Computed values

Task: estimate the LAK on r2SCAN geometries result for a Ga atom (bonded to 4 O; 3.79 Å from the defect) at an O vacancy holding two H (charge 0; as two H on metals; the missing O was bonded to 3 Ga; nearest metals Ga at 1.8 Å, Ga at 1.8 Å, Ga at 2.5 Å, Ga at 3.1 Å and Ga at 3.5 Å) in Ga2O3 in the amorphous phase (remark: such values missed their lab check; a learned potential made the glass; the sign means little, as η is near 1).
Answer: C_Q(⁷¹Ga) -12.3 MHz

Task: estimate the HSE06 on r2SCAN geometries result for a Ga atom (with a share of the trapped electrons; neighbours O at 1.84, 1.84, 1.86 and 1.89 Å; nearest metal Ga at 2.70 Å; 2.25 Å from the defect) at an O vacancy (charge 0; the missing O was bonded to 1 In, 1 Ga and 2 Zn; nearest metals In at 1.9 Å, Zn at 2.0 Å, Zn at 2.2 Å, Ga at 2.3 Å and Zn at 3.6 Å) in amorphous InGaZnO4 of low density (5.53 g/cm³) (remark: such values missed their lab check; a learned potential made the glass; the sign means little, as η is near 1).
Answer: C_Q(⁷¹Ga) 17.9 MHz and quadrupolar asymmetry parameter η_Q 0.91

Q: What does LAK on r2SCAN geometries give for a Ga atom (bonded to 4 O; 2.86 Å from the defect) at interstitial H (charge -1; as a hydroxyl; nearest metals Zn at 2.4 Å, Zn at 2.5 Å, Ga at 2.8 Å, Ga at 2.9 Å and Zn at 2.9 Å) in In-Ga-Zn oxide (amorphous, 1:3:6 metal atomic ratio) (remark: such values missed their lab check; a learned potential made the glass; it may ionize in a larger cell; metals trap two of the electrons, and in HSE06 such forms are almost never as stable as charge +1)?
A: The C_Q(⁷¹Ga) is 18.3 MHz.

Q: What does r2SCAN give for a Ga atom (bonded to 5 O; 3.84 Å from the defect) at an O vacancy holding one H (charge +1; as H on metal; the missing O was bonded to 2 In, 1 Ga and 1 Zn; nearest metals In at 2.1 Å, In at 2.2 Å, Ga at 2.2 Å, Zn at 2.6 Å and Zn at 3.6 Å) in In-Ga-Zn oxide (amorphous, 1:3:2 metal atomic ratio) (remark: such values missed their lab check; a learned potential made the glass)?
A: The C_Q(⁷¹Ga) is -11.8 MHz and the quadrupolar asymmetry parameter η_Q is 0.40.

Q: What does HSE06 on r2SCAN geometries give for a Ga atom (bonded to 5 O at 1.85 to 2.03 Å) in amorphous In-Ga-Zn oxide (In:Ga:Zn = 2:2:1) (defect-free, quenched sample 7) (remark: such values missed their lab check; a learned potential made the glass)?
A: The C_Q(⁷¹Ga) is 15.2 MHz.

Task: estimate the r2SCAN result for a Ga atom (bonded to 5 O; to 6 O without the defect; 2.27 Å from the defect) at an O vacancy (charge +2; the missing O was bonded to 1 In and 2 Ga; nearest metals Ga at 2.1 Å, Ga at 2.3 Å, Ga at 2.5 Å, In at 2.9 Å and Ga at 2.9 Å) in amorphous In-Ga-Zn oxide (In:Ga:Zn = 1:4:1) (remark: such values missed their lab check; a learned potential made the glass).
Answer: C_Q(⁷¹Ga) 7.9 MHz and quadrupolar asymmetry parameter η_Q 0.76

Task: estimate the r2SCAN result for a Ga atom (bonded to 4 O; 3.16 Å from the defect) at interstitial H (charge -1; as H on metal; nearest metals Zn at 1.6 Å, Zn at 1.9 Å, Zn at 2.8 Å, Zn at 3.0 Å and In at 3.1 Å) in In-Ga-Zn oxide (amorphous, 2:1:3 metal atomic ratio) (remark: such values missed their lab check; a learned potential made the glass; the structure isn't a minimum in HSE06; usually not the lowest form at this charge; the sign means little, as η is near 1).
Answer: C_Q(⁷¹Ga) -6.5 MHz and quadrupolar asymmetry parameter η_Q 0.97

Q: What does LAK on r2SCAN geometries give for a Ga atom (bonded to 4 O; 3.78 Å from the defect) at an O vacancy holding one H (charge +1; as H on metal; the missing O was bonded to 1 Ga and 3 Zn; nearest metals Zn at 1.7 Å, Zn at 1.8 Å, Zn at 2.6 Å, Ga at 3.2 Å and Ga at 3.2 Å) in amorphous Ga-Zn oxide (Ga:Zn = 1:1) (remark: such values missed their lab check; a learned potential made the glass; includes a lasting rearrangement of the glass; the sign means little, as η is near 1)?
A: The C_Q(⁷¹Ga) is 27.7 MHz.

Task: estimate the HSE06 on r2SCAN geometries result for a Ga atom (bonded to 4 O; 3.58 Å from the defect) at an O vacancy holding two H (charge +2; as one H on metal and a hydroxyl; the missing O was bonded to 3 In; nearest metals In at 2.1 Å, In at 2.5 Å, Zn at 2.8 Å, In at 2.9 Å and Zn at 3.4 Å) in In-Ga-Zn oxide (amorphous, 4:2:3 metal atomic ratio) (remark: such values missed their lab check; a learned potential made the glass).
Answer: C_Q(⁷¹Ga) 16.5 MHz

Task: estimate the HSE06 on r2SCAN geometries result for a Ga atom (bonded to 4 O; to 5 O without the defect; 3.24 Å from the defect) at interstitial H (charge -1; as H on metal; nearest metals In at 1.8 Å, Zn at 1.9 Å, Zn at 1.9 Å, Zn at 2.3 Å and Ga at 3.2 Å) in amorphous In-Ga-Zn oxide (In:Ga:Zn = 2:1:1) (remark: such values missed their lab check; a learned potential made the glass; usually not the lowest form at this charge).
Answer: C_Q(⁷¹Ga) 15.6 MHz

Q: What does HSE06 on r2SCAN geometries give for a Ga atom (bonded to 5 O; 3.91 Å from the defect) at an O vacancy (charge 0; the missing O was bonded to 1 In, 1 Ga and 1 Zn; nearest metals Ga at 1.4 Å, Zn at 2.0 Å, In at 2.0 Å, In at 3.3 Å and Zn at 3.4 Å) in In-Ga-Zn oxide (amorphous, 2:3:1 metal atomic ratio) (remark: such values missed their lab check; a learned potential made the glass)?
A: The C_Q(⁷¹Ga) is -9.3 MHz.

Q: What does HSE06 on r2SCAN geometries give for a Ga atom (bonded to 4 O; 3.39 Å from the defect) at interstitial H (charge -1; as H on metal; nearest metals Ga at 1.7 Å, Zn at 1.7 Å, Ga at 2.5 Å, Zn at 2.7 Å and Ga at 3.0 Å) in In-Ga-Zn oxide (amorphous, 1:2:1 metal atomic ratio) (remark: such values missed their lab check; a learned potential made the glass; usually not the lowest form at this charge; includes a lasting rearrangement of the glass)?
A: The C_Q(⁷¹Ga) is -12.4 MHz.